cubic Ba4As3 (space group I-43d) was studied in r2SCAN+rVV10, where its net moment equals 0.05 μB per atom.

TiW7 (space group Im-3m) was studied in PBEsol, where its calculated band gap equals 0.00 eV.

Within HSE06, KTP-type silver titanyl phosphate is found to have a calculated band gap of 4.15 eV.

Within a fit to the RPA's screening (on r2SCAN's bands), orthorhombic Zn2AsN3 (space group Cmc21) is found to have an inverse range of the screening of 1.43 Å⁻¹.

Within r2SCAN, the (001) surface of SrMgO2 (space group Pnma) is found to have a surface energy of 1.20 J/m².

The (21-32) facet of hexagonal Ta5Si3N (space group P63/mcm) was studied in r2SCAN, where its surface energy equals 2.38 J/m².

The (110) facet of tetragonal Ti4Fe (space group I4/m) was studied in RPBE, where its adsorption energy of H by RPBE equals -1.00 eV, its adsorption energy of OH by RPBE equals -2.21 eV and its adsorption energy of H less that of OH by RPBE equals 1.21 eV.

Within r2SCAN, InAl2N3 (space group P63mc) is found to have an energy of formation of -1.00 eV per atom.

Within r2SCAN, hexagonal Zn2Co3O8 (space group P63mc) (remark: the magnetic order is undecided) is found to have a largest atomic moment of 0.65 μB, a magnetisation of 0.28 T and a lead of parallel spins over the best other order of 0.0 meV per magnetic atom.

Within r2SCAN+rVV10, the (11-20) facet of rhombohedral Rb3CuSe2 (space group R-3c) is found to have an ionization potential of 2.70 eV.

The H_i defect in triclinic Ca4ZrN4 (space group P-1) was studied in the study of a defect in HSE06 (on r2SCAN+rVV10's structures), where its defect's acceptor level by HSE06, above the valence-band top equals 1.70 eV, its defect's deepest level by HSE06, from the nearer band edge equals 0.47 eV and its interstitial hydrogen's donor level below the conduction-band bottom, by HSE06 equals 0.47 eV.

Within r2SCAN, the (211) facet of cubic Cu3V4O12 (space group Im-3) is found to have an adsorption energy of whole H2 in r2SCAN of -0.27 eV.

The (0001) facet of trigonal Ca4Ta2O9 (space group P-3c1) was studied in r2SCAN, where its ionization potential equals 3.98 eV.

Within PBEsol, monoclinic Zr8C3N4 (space group C2/m) is found to have a volume of 13.0 Å³ per atom.

Within r2SCAN, stephanite (Ag5SbS4) is found to have an energy of formation of -0.18 eV per atom.

Within r2SCAN, the (101) facet of tetragonal CuAgAu2 (space group P4/mmm) is found to have a surface energy of 1.12 J/m².